Computed values

At the DD-r2SCAN level, B on As's site in zinc-blende GaAs (space group F-43m) (in its lowest form at each charge) shows a principal value of the isotropic elastic dipole tensor, P, for q = -2 and EF = E_VBM (positive = expansive) of -8.1 eV.
At the r²SCAN level, Ir on C's site in C (space group Fd-3m) (in its lowest form at each charge) shows a principal value of the isotropic elastic dipole tensor, P, for q = +1 and EF = E_VBM (positive = expansive) of 38.3 eV.
According to r²SCAN, the Cl_P defect in GaP (most favourable atomic arrangement for each defect charge) (remark: not checked against measurements) has a principal value of the isotropic elastic dipole tensor, P, for q = +2 and EF = E_VBM (positive = expansive) of 7.1 eV.
At the r²SCAN level, the Cl_C defect in rock-salt TiC (space group Fm-3m) (remark: not checked against measurements) shows a principal value of the isotropic elastic dipole tensor, P (positive = expansive) of 16.9 eV.
At the r²SCAN level, the Ag_Nb defect in Nb (remark: the same calculation in PBEsol missed its lab check) shows a principal value of the isotropic elastic dipole tensor, P (positive = expansive) of -1.2 eV.
At the GGA-PBEsol level, the W_Zr defect in rock-salt ZrN (remark: not checked against measurements) shows a principal value of the isotropic elastic dipole tensor, P (positive = expansive) of -7.4 eV.
At the r²SCAN level, a vacancy of O in MgO (space group Fm-3m) (in its lowest form at each charge) (remark: not checked against measurements) shows an isotropic elastic dipole in charge state 0 (positive for lattice expansion) of 2.3 eV.
According to GGA-PBEsol, the Ag_Ni defect in β-AlNi (remark: not checked against measurements) has a principal value of the isotropic elastic dipole tensor, P (positive = expansive) of 8.6 eV.
At the RPBE level, substitutional vanadium in fcc Co (remark: this method missed its lab check) shows a principal value of the isotropic elastic dipole tensor, P (positive = expansive) of 1.4 eV.
At the GGA-PBEsol level, Be on Ni's site in NiSi2 (space group Fm-3m) (remark: not checked against measurements) shows a principal value of the isotropic elastic dipole tensor, P (positive = expansive) of 1.2 eV.
At the r²SCAN level, Cl on N's site in rock-salt TiN (space group Fm-3m) (remark: not checked against measurements) shows a principal value of the isotropic elastic dipole tensor, P (positive = expansive) of 22.1 eV.
At the HSE level, the Geᵢ defect in Ge (most favourable atomic arrangement for each defect charge) shows a principal value of the isotropic elastic dipole tensor, P, for q = +2 and EF = E_VBM (positive = expansive) of 11.1 eV.